Calculated properties

At the r2SCAN level, a-Ti0.50Si0.50/Si interface model 14 with B_Si in plane 2 (site 1, 4 Si in the first shell) shows a volume added by the dopant of -5.61 Å³, an energy left once the dopant is taken out of -0.00015 eV and a volume change left once the dopant is taken out, in size of 0.38 Å³. At the r2SCAN level, Ga_Si in the film at the a-Ti0.33Si0.67/Si interface (sample 4, site 1, neighbors: 4 Si) shows a volume added by the dopant of 3.60 Å³, an energy left once the dopant is taken out of 0.0021 eV and a volume change left once the dopant is taken out, in size of 0.20 Å³. At the r2SCAN level, wide sample 5 of the Si/amorphous Ti0.50Si0.50 junction with Si replaced by P at site 19 of the film (coordination shell of 7 Ti and 2 Si) shows a volume added by the dopant of -1.28 Å³, an energy left once the dopant is taken out of 0.00020 eV and a volume change left once the dopant is taken out, in size of 0.048 Å³. According to r2SCAN, aluminum replacing silicon at site 1 (surrounded by 2 Ge and 2 Si) in atomic layer 3 of sample 1 of an amorphous Ti0.62(Si,Ge)0.38 contact on Si0.5Ge0.5 has a volume added by the dopant of 2.80 Å³, an energy left once the dopant is taken out of 0.00047 eV and a volume change left once the dopant is taken out, in size of 0.066 Å³.